DFT results

Calculations on iron substituting for copper (Fe_Cu) in sulvanite (Cu3S4V) (under the most favorable growth conditions for the defect) with r2SCAN with HSE06 band edges yield a formation energy E_f of the defect with charge +1 for a Fermi level at the top of the valence band of -0.21 eV, a formation energy E_f of the defect with charge 0 for a Fermi level at the top of the valence band of 0.05 eV and a formation energy E_f of the defect with charge -1 for a Fermi level at the top of the valence band of 1.93 eV.
Calculations on chlorine substituting for sulfur (Cl_S) in Ag10S11Si3 (No. 2) (most favourable growth environment for this defect, position 2i, (x, y, z) = (0.47, 0.5, 0.16)) with r2SCAN with HSE06 band edges yield a formation energy E_f of the defect with charge +1 for a Fermi level at the top of the valence band of -0.12 eV and a formation energy E_f of the defect with charge -1 for a Fermi level at the top of the valence band of 3.23 eV.
With r2SCAN with HSE06 band edges, we obtain for Si on Ga's site in Ga4AsP3 (P-43m) (in the growth that favours it most) a formation energy E_f of the defect with charge +1 for a Fermi level at the top of the valence band of -0.68 eV, a formation energy E_f of the defect with charge 0 for a Fermi level at the top of the valence band of 1.23 eV and a formation energy E_f of the defect with charge -1 for a Fermi level at the top of the valence band of 3.56 eV.
With r2SCAN+rVV10 with HSE06 band edges, we obtain for fluorine substituting for oxygen (F_O) in C13H20N2O (No. 2) (reservoirs: phases into which the host would decompose) a formation energy E_f of the defect with charge +1 for a Fermi level at the top of the valence band of 1.21 eV, a formation energy E_f of the defect with charge 0 for a Fermi level at the top of the valence band of 2.98 eV and a formation energy E_f of the defect with charge -1 for a Fermi level at the top of the valence band of 6.42 eV.